First-principles data

Formula & Symmetry & Case & Theory & Net moment [μB/atom] \\
\hline
FePt2Ni8 & - & (100) film, about 12 Å thick (on the ordered crystal's own axes), with Mn for the outermost Pt & AM05 & 1.08 \\
Ag$_{2}$Cr$_{2}$SnS$_{6}$ (110) surface & No. 12 & 10.3 Å thick layer & r²SCAN & 0.55 \\